DFT results

[r2SCAN] yttrium zinc sulfide Y₃ZnS₂ [No. 71]: Y-4d N(E_F) per eV per Y atom = 0.62, Zn-3d N(E_F) per eV per Zn atom = 0.013, S-3p N(E_F) per eV per S atom = 0.063
[r2SCAN] manganese rhodium gallium germanide Mn₂Rh₄GaGe [No. 166]: Mn-3d N(E_F) per eV per Mn atom = 0.14, Rh-4d N(E_F) per eV per Rh atom = 0.12, Ga-4s N(E_F) per eV per Ga atom = 0.011, Ga-4p N(E_F) per eV per Ga atom = 0.081, Ge-4s N(E_F) per eV per Ge atom = 0.012, Ge-4p N(E_F) per eV per Ge atom = 0.10